With rev-vdW-DF2//r2SCAN+rVV10, we obtain for the reaction CoCp(CO)2 → Co(C5H5)(CO)* + CO* (CoCp(CO)2 = dicarbonyl(cyclopentadienyl)cobalt) at a full inhibitor layer of bis(dimethylamino)dimethylsilane (bound by SiMe2(NMe2)2 → SiC6H17N2* + ½ H2; 1.9 per nm²) on bare Ru(0001) (1.57 nm² cell) (remark: not checked against measurements; the inhibitors move aside, over an unknown barrier) a reaction energy (from the separated reactants to the adsorbed products) of -2.31 eV. With RPBE//rev-vdW-DF2, we obtain for the dissociation of adsorbed SiHF₂ into adsorbed SiHF and F on Mo(321) (remark: not checked against measurements) a reaction energy (each species adsorbed separately) of -0.74 eV.